DFT results

the intermediate in the aqueous cleavage of the Si-F bond of Si(OH)3-F by OH⁻ (4 further explicit waters, etchant at 1 mol/L, associative path; at this point: adduct) was studied in ωB97M-V/SMD//B3LYP-D4, where its Si-F Wiberg bond order (bond to the leaving group) equals 0.46, its intrinsic atomic orbital charge on the central Si equals 1.91 e and its intrinsic atomic orbital charge on the leaving F equals -0.67 e.